Simulation summary

Within r2SCAN, Zr3GeP (Cmcm) is found to have a calculated electronic band gap of 0.00 eV.
CdCuZn2O4 (P2/m) was studied in r2SCAN, where its mean density of states in a window of roughly ±0.2 eV centred on EF equals 0.414 states/eV per atom.
Within PET-OMat-S (machine-learned potential), Mg2ZnBN3 (P63/mmc) (-1.5% biaxial strain in the (0001) plane) is found to have an elastic strain energy of 4.413 meV/atom and an average in-plane stress (tensile positive) of -3.882 GPa.
Within mBEEF, MoCoGe (Pnma) (at 6 GPa) (remark: doubtful: the average over energy may be far from the value at the Fermi level itself, and can even change the other way) is found to have a mean density of states in a window of roughly ±0.4 eV centred on EF of 0.814 states/eV per atom.
Pb2CdSnSe4 (R-3m) was studied in r2SCAN+SOC (remark: doubtful: the gap is so narrow that the bands may be inverted), where its electron effective mass m* equals 0.12 m₀.
Within HSE06, NaBaHgBi (F-43m) is found to have a lattice parameter a of 8.153 Å, a density of 6.984 g/cm³, a mean nearest-neighbour (NN) spacing of 3.530 Å, a min. Ba–1NN distance of 3.530 Å and a longest Ba–neighbour distance in the first coordination sphere of 3.530 Å.
Within r2SCAN-L, Ag2Zn5Al (Pbam) (+1% biaxial strain in the (010) plane) is found to have a mean density of states in a window of roughly ±0.4 eV centred on EF of 0.302 states/eV per atom.
In4AlP2Sb3 (C2) was studied in HSE06, where its electron effective mass m* equals 0.06 m₀.
CaWO4 (I41/a) was studied in PBEsol, where its incompressibility equals 82 GPa. When CaWO4 (I41/a) is measured, the bulk modulus is 78 GPa.
Within r2SCAN+rVV10, C7H11NO4 (P21) (remark: doubtful) is found to have an electron effective mass m* of 3.52 m₀.
Within r2SCAN, Ba3SiO (Imma) (remark: doubtful: the gap is so narrow that the bands may be inverted) is found to have an electron effective mass m* of 0.19 m₀.
Within PBEsol, RuCo2GeSi2 (Amm2) is found to have a longest Si–neighbour distance in the first coordination sphere of 2.884 Å.
Within PBEsol, LaAu6Si2 (P4/mmm) (-0.8% biaxial strain in the (001) plane) is found to have a volume of 18.1 Å³/atom.
Within SevenNet-l3i5 (machine-learned potential), Pb3In4O9 (R32) (remark: without LO-TO splitting) is found to have a maximum zone-center phonon frequency (no LO-TO splitting) of 614 1/cm.
Within PBEsol, NiCo2Al3 (I4/mmm) is found to have an enthalpy of formation of -0.62 eV atom⁻¹.
Sr4TaNbN2O6 (Amm2) was studied in SevenNet-0+D3(BJ) (machine-learned potential), where its enthalpy of formation equals -2.59 eV atom⁻¹.